Relaxed structures from a DFT study of the reaction Ga-O + H2S → Ga-SH + H-O of one molecule with one Ga-O bond in amorphous Ga2O3

They can include metastable forms, forms that only their symmetry keeps from distorting, and reference structures, such as a clean host or a free molecule. Many lattices were held, and may come from another functional. Learned potentials proposed many of the starting structures, and made any amorphous part.

A cell of the film after the gas was taken out (42 Ga and 63 O atoms), relaxed in r2SCAN+rVV10:
105
Lattice="10.7767 0.0736 0.2596 0.0737 10.7479 0.222 0.2595 0.2242 10.6648" pbc="T T T"
Ga 5.104 0.171 0.207
O 7.644 2.415 0.345
Ga 2.983 7.816 0.265
Ga 7.191 7.017 0.499
O 1.924 3.111 0.835
O 5.493 6.416 0.847
O 10.198 9.285 0.904
Ga 10.056 5.496 1.343
Ga 8.276 9.934 1.349
O 5.207 3.576 1.613
O 6.457 10.404 1.72
Ga 8.743 2.393 1.8
O 4.104 0.622 1.946
O 10.012 3.749 1.884
O 2.259 8.081 1.923
O 7.834 8.114 1.892
Ga 0.427 8.415 1.916
O 8.994 0.58 2.126
Ga 5.258 5.292 2.28
Ga 0.954 3.133 2.369
O 10.507 6.807 2.534
Ga 4.325 2.31 2.68
O 5.075 8.234 3.045
Ga 5.131 10.102 3.14
O 0.447 1.581 3.257
O 7.894 2.988 3.35
O 3.8 5.726 3.251
O 6.726 5.772 3.365
Ga 6.832 7.659 3.401
O 0.951 4.625 3.475
Ga 3.292 7.579 3.49
O 2.801 2.854 3.598
O 10.79 9.415 3.688
Ga 9.896 0.322 3.764
O 5.426 2.213 4.225
Ga 2.626 4.638 4.253
Ga 7.897 4.583 4.266
Ga 10.888 6.266 4.321
O 2.774 9.192 4.314
O 1.887 6.724 4.584
O 9.14 5.789 4.739
O 8.29 0.478 4.755
Ga 1.511 1.599 4.845
Ga 7.255 2.032 4.927
O 7.644 8.375 4.872
Ga 0.974 8.991 5.032
O 5.321 10.217 4.985
O 2.938 0.649 5.5
O 0.324 10.789 5.482
Ga 4.649 1.271 5.638
O 10.493 7.654 5.733
O 0.835 3.002 5.778
O 7.684 3.626 5.841
Ga 8.731 7.246 5.918
O 3.006 4.858 6.037
O 4.252 7.52 5.957
Ga 3.673 9.435 5.998
Ga 7.174 9.985 5.981
O 6.423 0.98 6.418
Ga 2.598 6.714 6.378
O 1.907 8.634 6.671
O 5.689 5.077 6.907
Ga 5.787 6.985 7.018
Ga 10.077 0.263 7.056
O 4.424 2.318 7.218
Ga 4.164 4.113 7.24
O 7.702 6.451 7.191
O 6.358 8.797 7.153
O 8.716 9.858 7.242
Ga 10.828 3.414 7.599
Ga 7.433 4.494 7.577
O 4.095 10.052 7.796
O 9.775 1.867 7.863
O 1.631 6.424 7.938
O 9.428 4.603 8.148
Ga 5.85 1.583 8.211
Ga 0.928 8.202 8.25
O 0.329 10.085 8.373
O 7.286 2.744 8.495
O 1.33 3.608 8.67
O 4.903 7.345 8.691
O 9.906 7.775 8.822
Ga 5.598 9.113 8.838
Ga 8.628 9.183 8.94
O 3.797 4.603 8.951
Ga 2.969 10.239 9.195
Ga 9.76 5.991 9.296
Ga 2.118 5.29 9.4
O 6.291 10.776 9.358
Ga 8.733 1.922 9.456
O 6.523 4.951 9.574
O 2.014 8.704 9.694
Ga 4.927 5.89 9.815
O 7.24 8.361 9.762
O 1.919 0.707 9.882
O 5.101 2.068 10.063
Ga 1.41 2.492 10.124
O 8.839 10.721 10.126
O 0.482 5.756 10.179
Ga 10.937 10.833 10.378
O 10.409 1.91 10.522
Ga 6.284 3.406 10.533
O 4.342 9.569 10.507
O 3.259 6.251 10.693
O 8.78 5.999 10.947

A cell of the film with the gas or its products, at a minimum along the reaction's path (42 Ga, 2 H, 63 O and 1 S atoms), relaxed in r2SCAN+rVV10:
108
Lattice="10.8116 -0.0692 -0.0352 -0.0692 10.5861 -0.1108 -0.0352 -0.1108 10.7491" pbc="T T T"
O 6.149 0.866 0.105
Ga 1.104 3.175 0.209
Ga 9.842 0.391 0.262
Ga 7.006 2.674 0.261
O 4.47 6.515 0.263
O 10.73 9.24 0.251
Ga 2.612 6.432 0.544
O 1.489 5.018 0.849
O 8.537 1.709 0.852
Ga 8.166 5.676 0.976
O 7.817 9.725 1.107
O 4.029 2.157 1.296
O 7.162 7.184 1.276
Ga 4.847 0.38 1.419
Ga 5.353 7.45 1.605
O 1.914 9.844 1.638
O 6.472 3.678 1.769
O 4.765 9.152 1.991
O 0.718 2.976 2.109
O 10.131 0.296 2.195
O 2.722 7.223 2.238
Ga 0.202 9.322 2.29
Ga 7.952 0.685 2.427
Ga 4.724 3.433 2.446
O 9.872 7.72 2.429
Ga 8.119 8.411 2.409
Ga 1.553 4.539 2.65
O 8.72 5.093 2.638
O 3.386 4.659 2.71
O 6.113 0.921 2.817
Ga 2.978 9.047 2.944
Ga 10.377 1.913 3.077
O 5.413 6.41 3.199
Ga 7.492 3.747 3.385
O 8.588 2.235 3.517
O 3.612 0.264 3.622
O 8.202 9.896 3.612
Ga 9.686 6.32 3.716
Ga 3.606 6.355 3.673
O 0.558 5.42 3.882
O 1.119 9.012 3.881
O 5.617 3.571 4.099
O 7.888 7.451 4.184
Ga 5.339 0.206 4.306
O 0.492 1.297 4.547
O 3.584 8.145 4.49
Ga 2.346 1.137 4.687
Ga 6.506 6.318 4.709
O 2.943 2.79 4.934
O 7.665 4.859 4.994
O 2.913 5.627 5.187
O 5.944 9.405 5.219
Ga 7.815 9.241 5.256
Ga 4.622 3 5.547
O 10.149 6.541 5.549
Ga 1.103 5.87 5.696
Ga 1.157 9.084 5.672
O 5.431 1.343 5.768
O 2.407 10.456 5.948
Ga 4.61 8.354 5.981
Ga 10.373 1.216 6.149
O 9.842 2.969 6.12
O 5.335 6.631 6.102
O 8.406 0.352 6.388
Ga 8.376 3.938 6.393
O 10.603 9.977 6.52
O 1.598 7.588 6.628
O 8.131 8.309 6.831
Ga 3.638 5.549 6.863
Ga 6.799 1.118 6.975
O 4.521 3.97 7.126
Ga 9.244 6.854 7.106
O 7.021 2.998 7.239
O 1.688 4.95 7.228
O 1.039 1.835 7.435
O 3.921 8.926 7.583
H 9.441 2.487 7.681
O 8.939 5.159 7.696
Ga 2.276 0.516 7.776
Ga 9.285 9.517 7.758
Ga 1.424 3.467 8.2
O 3.911 1.159 8.329
Ga 2.333 7.943 8.315
O 10.168 7.852 8.338
O 6.461 -0.005 8.355
Ga 5.939 4.073 8.359
O 3.63 6.52 8.416
H 8.005 1.472 8.739
O 6.453 5.756 8.723
O 1.672 9.701 8.789
Ga 4.683 10.104 8.813
S 9.199 2.035 8.958
Ga 5.217 6.884 9.345
Ga 9.329 4.635 9.432
O 8.775 9.986 9.446
O 0.139 3.881 9.5
O 2.519 3.087 9.716
O 5.553 3.043 9.807
O 5.649 8.637 9.785
O 1.646 7.307 10.009
Ga 3.999 2.029 10.065
Ga 10.602 7.551 10.1
Ga 7.046 9.858 10.121
O 7.937 4.176 10.533
O 9.515 6.159 10.546
O 3.682 -0.009 10.56
Ga 1.718 10.209 10.627
O 0.687 1.177 10.666

A cell of the film with the gas or its products, at a minimum along the reaction's path (42 Ga, 2 H, 63 O and 1 S atoms), relaxed in r2SCAN+rVV10:
108
Lattice="10.8116 -0.0692 -0.0352 -0.0692 10.5861 -0.1108 -0.0352 -0.1108 10.7491" pbc="T T T"
O 6.129 0.857 0.099
Ga 7.01 2.667 0.24
Ga 1.083 3.18 0.243
O 10.719 9.228 0.248
Ga 9.754 0.292 0.334
O 4.46 6.503 0.257
Ga 2.597 6.427 0.543
O 8.532 1.704 0.795
O 1.466 5.022 0.874
Ga 8.145 5.636 0.956
O 7.913 9.734 1.019
O 7.15 7.172 1.25
O 4.038 2.176 1.281
Ga 4.825 0.38 1.413
Ga 5.336 7.441 1.603
O 1.888 9.873 1.642
O 6.49 3.724 1.73
O 4.764 9.152 1.976
O 0.723 2.954 2.144
O 10.125 0.305 2.237
O 2.729 7.243 2.221
Ga 0.195 9.335 2.323
Ga 7.933 0.701 2.403
Ga 4.737 3.468 2.405
O 9.867 7.733 2.422
Ga 8.109 8.398 2.363
O 8.719 5.102 2.631
Ga 1.559 4.526 2.672
O 3.39 4.678 2.694
O 6.096 0.93 2.789
Ga 2.972 9.059 2.937
Ga 10.368 1.923 3.16
O 5.411 6.413 3.2
Ga 7.49 3.765 3.384
O 8.548 2.229 3.451
O 8.105 9.875 3.543
O 3.608 0.275 3.61
Ga 9.694 6.329 3.706
Ga 3.599 6.373 3.667
O 0.584 5.468 3.871
O 1.117 8.99 3.893
O 5.615 3.566 4.059
O 7.884 7.447 4.17
Ga 5.336 0.239 4.299
O 3.581 8.153 4.477
O 0.5 1.231 4.574
Ga 2.347 1.152 4.684
Ga 6.508 6.317 4.712
O 2.936 2.814 4.908
O 7.634 4.844 5.016
O 2.92 5.638 5.185
Ga 7.779 9.243 5.216
O 5.913 9.428 5.212
Ga 4.616 3.026 5.514
O 10.147 6.552 5.538
O 9.901 3.049 5.726
Ga 1.109 5.898 5.697
Ga 1.131 9.139 5.682
O 5.424 1.374 5.764
Ga 4.591 8.381 5.973
O 2.426 10.474 5.951
O 5.331 6.659 6.103
Ga 10.378 1.348 6.215
O 8.35 0.315 6.317
Ga 8.471 3.887 6.352
O 1.581 7.626 6.622
O 10.617 10.069 6.558
Ga 3.683 5.577 6.846
O 8.111 8.303 6.797
Ga 6.793 1.111 6.968
O 4.575 3.994 7.098
Ga 9.211 6.845 7.078
O 1.713 4.996 7.241
O 7.106 2.975 7.26
O 1.096 1.921 7.427
O 3.908 8.938 7.583
O 8.972 5.136 7.662
Ga 9.271 9.514 7.704
Ga 2.271 0.54 7.771
Ga 1.48 3.532 8.238
O 3.906 1.174 8.338
Ga 5.995 4.077 8.336
Ga 2.33 7.949 8.307
O 10.127 7.851 8.322
O 6.439 0.003 8.358
O 3.639 6.53 8.411
S 9.246 2.104 8.538
O 6.476 5.765 8.733
O 1.66 9.718 8.784
Ga 4.655 10.11 8.823
H 8.266 1.262 8.889
H 10.224 1.567 9.318
Ga 5.221 6.882 9.346
Ga 9.361 4.653 9.403
O 8.771 10.061 9.374
O 0.161 3.903 9.52
O 5.573 3.045 9.78
O 2.517 3.086 9.764
O 5.639 8.639 9.783
O 1.632 7.299 9.994
Ga 4.015 2.041 10.066
Ga 10.589 7.547 10.078
Ga 7.034 9.871 10.07
O 7.984 4.131 10.485
O 9.493 6.164 10.534
O 3.647 -0.003 10.567
O 0.579 1.181 10.623
Ga 1.672 10.22 10.62

A cell of the film with the gas or its products, at a minimum along the reaction's path (42 Ga, 2 H, 63 O and 1 S atoms), relaxed in r2SCAN+rVV10:
108
Lattice="10.8116 -0.0692 -0.0352 -0.0692 10.5861 -0.1108 -0.0352 -0.1108 10.7491" pbc="T T T"
Ga 1.744 10.288 -0.1
O 6.122 0.834 0.128
Ga 9.867 0.453 0.216
O 10.711 9.215 0.24
Ga 6.997 2.621 0.268
Ga 1.13 3.183 0.28
O 4.435 6.52 0.319
Ga 2.58 6.409 0.636
O 8.52 1.657 0.84
O 1.455 5.002 0.996
Ga 8.157 5.58 0.962
O 7.742 9.654 1.142
O 4.03 2.122 1.345
O 7.165 7.103 1.28
Ga 4.839 0.336 1.456
Ga 5.374 7.441 1.635
O 1.891 9.804 1.657
O 6.476 3.653 1.776
O 4.726 9.12 2.023
O 10.133 0.263 2.164
O 0.779 2.878 2.18
O 2.644 7.212 2.323
Ga 0.179 9.28 2.289
Ga 7.951 0.622 2.433
O 9.898 7.641 2.426
Ga 8.132 8.334 2.414
Ga 4.728 3.418 2.469
O 8.712 5.037 2.643
O 3.406 4.663 2.749
Ga 1.576 4.445 2.786
O 6.111 0.871 2.855
Ga 2.94 9.046 2.996
Ga 10.38 1.824 3.107
O 5.412 6.41 3.231
Ga 7.492 3.705 3.405
O 8.588 2.196 3.498
O 8.278 9.825 3.588
O 3.561 0.262 3.664
Ga 3.611 6.375 3.708
Ga 9.64 6.268 3.752
O 1.074 9.046 3.921
O 0.448 5.169 4.046
O 5.623 3.538 4.127
O 7.909 7.398 4.192
Ga 5.291 0.207 4.346
O 3.588 8.158 4.531
Ga 2.274 1.15 4.732
O 0.403 1.325 4.683
Ga 6.519 6.291 4.727
O 2.91 2.812 4.862
O 7.688 4.832 5.028
H 10.354 3.62 5.137
O 2.878 5.657 5.208
O 5.967 9.405 5.223
Ga 7.852 9.337 5.273
Ga 4.571 2.995 5.556
O 10.159 6.607 5.557
Ga 1.093 9.131 5.715
O 5.322 1.32 5.826
Ga 1.093 5.921 5.759
O 9.902 3.188 5.891
Ga 4.639 8.363 6.005
O 2.37 10.472 5.986
O 5.336 6.618 6.118
O 8.326 0.508 6.173
Ga 10.253 1.307 6.359
Ga 8.332 3.932 6.501
O 10.564 10.031 6.613
O 1.569 7.633 6.664
O 8.185 8.389 6.846
Ga 3.638 5.578 6.875
Ga 6.765 1.126 6.973
O 4.443 3.959 7.147
Ga 9.215 6.866 7.105
O 6.924 3.018 7.209
O 1.681 4.99 7.274
O 1.108 1.938 7.414
O 3.919 8.932 7.595
O 8.929 5.18 7.717
Ga 2.251 0.541 7.807
Ga 9.395 9.437 7.896
Ga 1.489 3.518 8.285
Ga 2.327 7.947 8.35
O 6.464 -0.004 8.357
O 3.889 1.156 8.379
Ga 5.861 4.053 8.392
O 3.622 6.533 8.436
O 10.171 7.776 8.394
S 9.315 2.025 8.572
H 8.095 1.492 8.703
O 6.403 5.723 8.768
O 1.647 9.7 8.804
Ga 4.687 10.104 8.823
Ga 9.355 4.523 9.41
Ga 5.191 6.874 9.398
O 8.764 10.018 9.479
O 0.221 3.944 9.582
O 5.539 3.004 9.833
O 2.564 3.126 9.803
O 5.648 8.627 9.793
Ga 3.991 1.993 10.124
O 1.649 7.275 10.059
Ga 10.601 7.47 10.172
Ga 7.041 9.844 10.152
O 7.958 4.071 10.501
O 9.492 6.079 10.544
O 3.671 -0.04 10.591
O 0.718 1.183 10.657

A cell of the film after the reaction (42 Ga, 2 H, 63 O and 1 S atoms), relaxed in r2SCAN+rVV10:
108
Lattice="10.8116 -0.0692 -0.0352 -0.0692 10.5861 -0.1108 -0.0352 -0.1108 10.7491" pbc="T T T"
Ga 1.763 10.299 -0.091
Ga 9.858 0.446 0.148
O 6.104 0.806 0.077
Ga 7.002 2.6 0.243
Ga 1.088 3.176 0.252
O 4.423 6.489 0.334
O 0.002 9.341 0.259
Ga 2.56 6.438 0.611
O 8.48 1.616 0.825
O 1.485 4.983 0.905
Ga 8.103 5.529 0.97
O 4.03 2.172 1.306
O 7.139 7.069 1.284
O 7.526 9.63 1.312
Ga 4.832 0.361 1.443
O 6.524 3.736 1.726
Ga 5.35 7.445 1.654
O 1.924 9.864 1.688
O 4.704 9.136 2.005
O 10.106 0.291 2.119
O 0.707 2.945 2.167
O 2.69 7.209 2.307
O 9.912 7.697 2.35
Ga 0.194 9.342 2.29
Ga 4.753 3.472 2.397
Ga 7.96 0.616 2.467
Ga 8.131 8.325 2.455
O 8.761 5.045 2.648
Ga 1.566 4.479 2.707
O 6.108 0.953 2.818
O 3.389 4.647 2.796
Ga 2.963 9.049 2.997
Ga 10.365 1.85 3.103
O 5.382 6.403 3.249
Ga 7.498 3.717 3.399
O 8.576 2.209 3.484
O 8.386 9.843 3.628
O 3.587 0.284 3.686
Ga 3.567 6.342 3.745
Ga 9.759 6.325 3.672
O 0.664 5.489 3.906
O 1.098 9.009 3.893
O 5.59 3.513 4.062
O 7.958 7.399 4.149
Ga 5.323 0.352 4.341
O 3.583 8.13 4.537
O 0.397 1.256 4.626
Ga 2.261 1.114 4.739
Ga 6.574 6.342 4.664
O 2.817 2.797 4.962
O 7.587 4.798 5.032
O 5.99 9.511 5.159
Ga 7.893 9.44 5.309
O 3.015 5.608 5.372
Ga 4.504 3.065 5.506
O 10.168 6.62 5.499
Ga 1.16 5.925 5.737
Ga 1.037 9.08 5.687
O 5.339 1.437 5.838
O 9.875 3.11 5.946
Ga 4.65 8.528 5.955
O 2.354 10.405 5.971
O 8.279 0.651 6.063
O 5.514 6.828 6.108
Ga 10.21 1.215 6.254
H 10.672 3.676 6.286
Ga 8.355 3.975 6.466
O 10.449 9.924 6.475
O 1.584 7.594 6.641
Ga 4.131 5.774 6.814
O 8.171 8.446 6.852
Ga 6.764 1.192 6.986
O 0.889 4.657 7.012
Ga 9.259 6.939 7.039
O 4.63 4.039 7.088
O 1.035 1.813 7.416
O 7.155 2.992 7.442
O 3.943 8.925 7.598
O 8.879 5.254 7.696
Ga 2.267 0.502 7.783
Ga 9.355 9.508 7.978
Ga 1.356 3.438 8.243
O 6.479 -0.018 8.297
O 3.887 1.174 8.348
O 10.224 7.809 8.348
Ga 2.316 7.944 8.321
Ga 5.961 4.036 8.447
O 3.57 6.476 8.402
S 9.43 1.372 8.665
O 6.33 5.771 8.709
H 8.123 1.073 8.779
O 1.662 9.69 8.794
Ga 4.712 10.139 8.819
Ga 9.372 4.704 9.397
Ga 5.126 6.872 9.43
O 0.037 3.761 9.555
O 2.504 3.159 9.712
O 8.679 9.548 9.713
O 5.549 8.625 9.815
O 5.508 3.018 9.866
O 1.625 7.269 10.027
Ga 3.934 2.024 10.089
Ga 10.561 7.553 10.148
Ga 6.978 9.724 10.286
O 7.966 4.07 10.403
O 3.661 0.009 10.575
O 9.481 6.141 10.581
O 0.769 1.195 10.705

A cell of the film with the gas or its products, at a minimum along the reaction's path (42 Ga, 2 H, 63 O and 1 S atoms), relaxed in r2SCAN+rVV10:
108
Lattice="10.8116 -0.0692 -0.0352 -0.0692 10.5861 -0.1108 -0.0352 -0.1108 10.7491" pbc="T T T"
Ga 1.78 10.292 -0.099
O 9.433 6.327 -0.041
Ga 1.054 3.191 0.097
Ga 9.872 0.445 0.198
O 6.239 0.896 0.16
Ga 7.046 2.659 0.244
O 4.654 6.156 0.28
O -0.026 9.308 0.262
H 3.866 8.683 0.421
O 1.429 5.158 0.76
O 8.631 1.809 0.855
O 8 9.741 0.934
Ga 7.943 5.532 1.029
O 4.131 2.249 1.332
O 7.076 7.151 1.314
Ga 4.916 0.451 1.452
O 6.586 3.826 1.737
H 2.418 6.931 1.732
Ga 5.218 7.3 1.668
O 1.938 10.108 1.79
O 0.718 3.077 2.023
O 4.794 9.152 2.005
O 10.153 0.337 2.174
Ga 8.142 8.397 2.239
Ga 0.253 9.386 2.296
Ga 8.049 0.687 2.367
Ga 4.78 3.611 2.382
O 9.912 7.791 2.415
Ga 1.564 4.654 2.527
O 2.979 7.258 2.452
O 8.728 5.083 2.67
O 6.22 0.926 2.816
O 3.353 4.658 2.883
Ga 10.455 1.963 3.009
Ga 3.041 9.173 3.061
O 5.44 6.301 3.277
Ga 7.55 3.704 3.436
O 8.18 9.847 3.52
O 8.676 2.217 3.565
Ga 9.71 6.372 3.661
O 3.735 0.374 3.752
O 0.645 5.577 3.807
Ga 3.705 6.329 3.938
O 1.194 8.971 3.863
O 5.649 3.52 4.033
O 7.932 7.392 4.114
Ga 5.492 0.326 4.383
O 0.545 1.423 4.541
O 3.627 8.176 4.598
Ga 6.602 6.26 4.749
Ga 2.403 1.208 4.779
O 7.66 4.733 5.093
Ga 7.788 9.081 5.106
O 2.994 2.787 5.346
O 5.974 9.464 5.252
O 2.946 5.642 5.413
O 10.094 6.494 5.533
Ga 4.76 3.017 5.566
Ga 1.086 5.95 5.662
Ga 1.191 9.091 5.655
O 5.736 1.477 5.821
O 2.402 10.475 5.991
Ga 10.274 1.151 6.056
O 5.527 6.684 6.119
Ga 4.716 8.32 6.057
O 9.975 3.057 6.277
O 10.483 9.85 6.257
O 8.503 0.526 6.526
Ga 8.456 3.991 6.542
O 1.514 7.585 6.627
O 8.097 8.391 6.755
O 4.775 3.978 7.143
O 1.449 4.775 7.144
Ga 3.325 5.067 7.1
Ga 9.259 6.981 7.101
Ga 6.933 1.23 7.201
O 0.753 1.621 7.507
O 7.332 3.018 7.639
Ga 0.451 3.394 7.7
O 9.106 5.261 7.742
O 3.933 8.758 7.679
Ga 9.232 9.676 7.671
Ga 2.196 0.56 7.804
Ga 2.232 7.918 8.328
O 6.372 -0.017 8.372
O 3.807 1.22 8.367
Ga 6.084 4.173 8.498
O 9.861 8.051 8.452
O 3.588 6.15 8.581
O 6.572 5.883 8.724
O 1.571 9.729 8.726
Ga 4.59 10.102 8.838
O 1.105 6.615 9.295
O 8.854 -0.079 9.377
O 10.645 3.535 9.406
Ga 5.264 6.882 9.43
Ga 9.363 4.825 9.52
O 5.554 3.066 9.841
O 5.674 8.667 9.82
O 2.626 3.499 9.885
Ga 7.09 9.952 10.009
Ga 3.946 2.159 10.093
Ga 10.55 7.518 10.081
Ga 2.641 5.555 10.216
O 7.922 4.138 10.404
O 3.709 0.152 10.588
O 0.738 1.2 10.602
S 2.73 8 10.651

A cell of the film after the reaction (42 Ga, 2 H, 63 O and 1 S atoms), relaxed in r2SCAN+rVV10:
108
Lattice="10.8116 -0.0692 -0.0352 -0.0692 10.5861 -0.1108 -0.0352 -0.1108 10.7491" pbc="T T T"
Ga 1.855 10.3 -0.058
O 6.274 0.906 0.078
Ga 9.882 0.443 0.244
Ga 7.079 2.683 0.177
Ga 0.95 3.174 0.155
O 5.723 6.082 0.196
O 0.064 9.297 0.296
O 1.014 5.082 0.667
S 3.151 7.415 0.726
O 8.685 1.889 0.814
Ga 7.606 5.745 0.812
O 8.164 9.894 0.929
O 4.068 2.141 1.17
Ga 4.966 0.403 1.329
O 7.216 7.483 1.458
Ga 5.377 7.454 1.573
O 6.473 3.666 1.679
O 2.003 10.034 1.772
O 0.836 3.033 2.078
O 4.862 9.27 2.122
O 10.225 0.394 2.216
Ga 4.687 3.523 2.305
Ga 8.298 8.581 2.329
Ga 0.292 9.42 2.318
Ga 8.082 0.815 2.376
Ga 1.382 4.845 2.49
O 8.454 5.224 2.498
O 9.979 7.814 2.544
O 3.28 4.652 2.609
O 6.223 1.008 2.752
O 1.956 6.708 2.898
Ga 10.508 2.041 3.084
Ga 3.151 9.36 3.083
O 5.353 6.359 3.151
Ga 7.497 3.771 3.304
H 1.456 7.428 3.344
O 8.687 2.317 3.529
O 8.181 9.966 3.596
Ga 9.529 6.291 3.689
O 3.72 0.487 3.841
Ga 3.595 6.262 3.769
O 1.249 9.062 3.888
O 5.554 3.634 3.992
O 0.21 5.089 3.964
O 7.871 7.42 4.205
Ga 5.526 0.394 4.323
O 3.617 8.135 4.406
O 0.54 1.379 4.598
Ga 6.489 6.256 4.659
Ga 2.376 1.215 4.919
O 7.693 4.786 5.011
Ga 7.728 9.106 5.142
O 5.909 9.504 5.225
O 2.875 5.549 5.289
O 2.958 2.795 5.452
Ga 4.727 3.079 5.549
O 10.151 6.7 5.505
Ga 1.006 5.805 5.619
Ga 1.157 9.042 5.687
O 5.752 1.549 5.764
Ga 4.627 8.339 5.943
O 5.317 6.64 5.995
Ga 10.281 1.142 6.103
O 2.399 10.422 6.084
O 10.026 3.039 6.283
O 10.508 9.848 6.322
O 8.5 0.504 6.492
Ga 8.511 4.014 6.454
O 1.648 7.524 6.563
O 8.025 8.402 6.798
Ga 3.426 5.27 7.024
Ga 6.939 1.258 7.143
O 4.755 4.024 7.143
Ga 9.205 6.98 7.076
O 1.498 4.837 7.216
O 7.383 3.031 7.539
O 0.775 1.599 7.558
O 3.984 8.775 7.643
Ga 0.51 3.402 7.7
O 9.239 5.24 7.673
Ga 9.198 9.663 7.661
Ga 2.157 0.479 7.908
O 6.387 0.027 8.332
O 6.699 5.908 8.288
Ga 2.328 7.855 8.251
Ga 6.175 4.189 8.406
O 9.91 8.057 8.389
O 3.722 1.202 8.555
O 3.648 6.278 8.631
O 1.716 9.571 8.863
Ga 4.651 10.083 8.854
Ga 5.551 6.853 9.298
O 8.911 -0.075 9.365
O 10.599 3.484 9.373
O 1.208 6.811 9.377
Ga 9.357 4.816 9.507
O 5.586 3.096 9.734
O 5.825 8.64 9.759
O 2.553 3.614 9.919
Ga 3.939 2.366 10.026
Ga 7.169 9.977 9.992
Ga 10.503 7.572 10.06
Ga 2.323 5.529 10.211
O 7.843 4.189 10.292
H 3.683 8.036 10.493
O 3.717 10.277 10.513
O 0.784 1.169 10.587
O 9.25 6.319 10.554

A cell of the film after the gas was taken out (42 Ga and 63 O atoms), relaxed in r2SCAN+rVV10:
105
Lattice="10.8116 -0.0692 -0.0352 -0.0692 10.5861 -0.1108 -0.0352 -0.1108 10.7491" pbc="T T T"
O 9.484 6.33 -0.092
Ga 1.826 10.276 -0.061
O 6.198 0.887 0.067
Ga 1.062 3.239 0.1
Ga 9.924 0.473 0.205
Ga 7.037 2.657 0.247
O 4.477 6.371 0.155
O -0.028 9.357 0.251
O 1.309 5.15 0.693
O 8.617 1.777 0.801
O 7.977 9.749 0.943
Ga 7.983 5.642 1.022
O 4.059 2.113 1.225
O 6.967 7.153 1.323
Ga 4.932 0.311 1.369
O 6.483 3.72 1.74
Ga 5.022 7.335 1.697
O 1.926 9.865 1.728
O 0.696 3.109 2.041
O 4.892 9.179 2.132
O 10.173 0.355 2.175
O 3.103 7.245 2.303
Ga 8.019 8.409 2.277
Ga 0.204 9.35 2.311
Ga 8.034 0.695 2.362
Ga 4.701 3.447 2.385
O 9.82 7.795 2.383
Ga 1.517 4.752 2.469
O 8.66 5.116 2.674
O 6.179 0.95 2.765
O 3.314 4.59 2.78
Ga 10.45 1.983 3.034
Ga 3.041 9.04 3.017
O 5.419 6.285 3.317
Ga 7.469 3.712 3.401
O 8.648 2.247 3.521
O 8.135 9.867 3.523
O 3.652 0.314 3.747
Ga 9.653 6.404 3.674
O 0.613 5.634 3.782
Ga 3.631 6.325 3.841
O 1.137 8.951 3.884
O 5.57 3.463 4.034
O 7.924 7.433 4.182
Ga 5.44 0.259 4.304
O 0.522 1.366 4.555
O 3.507 8.163 4.694
Ga 2.381 1.154 4.808
Ga 6.564 6.299 4.769
O 7.597 4.718 5.077
Ga 7.825 9.196 5.191
O 5.969 9.441 5.238
O 2.914 5.586 5.345
O 2.922 2.747 5.398
O 10.07 6.436 5.549
Ga 4.694 2.979 5.569
Ga 1.072 5.938 5.645
Ga 1.288 9.049 5.664
O 5.64 1.409 5.795
Ga 10.282 1.094 6.077
Ga 4.71 8.323 6.06
O 2.426 10.471 6.081
O 5.528 6.696 6.194
O 9.985 3.006 6.275
O 10.567 9.823 6.344
O 8.476 0.436 6.363
Ga 8.458 3.947 6.472
O 1.506 7.545 6.686
O 8.153 8.385 6.822
Ga 6.926 1.168 7.096
O 4.713 3.973 7.143
Ga 3.33 5.157 7.075
Ga 9.233 6.912 7.11
O 1.428 4.843 7.209
O 0.757 1.602 7.552
O 7.315 2.966 7.555
Ga 0.471 3.388 7.681
O 9.068 5.191 7.731
O 3.967 8.798 7.715
Ga 9.377 9.543 7.747
Ga 2.19 0.537 7.897
O 6.398 -0.014 8.34
Ga 2.332 7.928 8.313
Ga 6.092 4.15 8.404
O 10.039 7.887 8.448
O 3.571 6.285 8.524
O 3.759 1.202 8.595
O 6.598 5.836 8.736
O 1.653 9.661 8.83
Ga 4.655 10.084 8.928
Ga 5.304 6.915 9.338
O 8.932 -0.125 9.356
O 10.647 3.532 9.385
Ga 9.321 4.778 9.515
O 5.596 3.14 9.828
O 5.792 8.635 9.77
O 2.66 3.636 9.909
O 1.597 7.129 9.851
Ga 7.149 9.957 9.988
Ga 3.972 2.33 10.088
Ga 10.638 7.534 10.17
Ga 2.708 5.652 10.399
O 7.94 4.158 10.501
O 0.816 1.221 10.613
O 3.675 10.23 10.556
